Within DFT (PBEsol), the indium niobium carbide InNbC₂ (space group P3m1, no. 156) (P3m1 configuration, 25% heteroatomic pairs) is found to have a calculated band gap of 0.00 eV.
Sn₂GeSi₃N₈ (space group Pm, no. 6) was studied in hybrid DFT (HSE06), where its calculated band gap equals 3.36 eV.
Sb₂Se₂Te (space group R3̄m, no. 166) was studied in PBE0@PBE, where its calculated band gap equals 0.86 eV.
Within DFT (PBE), wurtzite LiBr is found to have a calculated band gap of 4.92 eV. Experiment gives LiBr (NaCl structure, Fm-3m) a band gap of 7.95 eV.